InGaZnO4 in the amorphous phase, O atom (neighbours Ga at 1.79 Å (which has 4 O), Ga at 1.79 Å (4 O); 2.96 Å from the defect) at an O vacancy holding one H (charge +1; as H on metal; the missing O was bonded to 1 Ga and 2 Zn; nearest metals Zn at 1.9 Å, Zn at 2.1 Å, Ga at 2.1 Å, Zn at 2.8 Å and In at 3.3 Å) by HSE06 on r2SCAN geometries (remark: such values missed their lab check; a learned potential made the glass; includes a lasting rearrangement of the glass; the sign means little, as η is near 1) → quadrupole coupling C_Q of ¹⁷O -4.54 MHz, field-gradient asymmetry η 0.98